crystal, symmetry, case, method, specific surface energy [J/m²]
Fe3Pt2Pd(101), P4/mmm, t_film = 10.4 Å, PBEsol, 2.39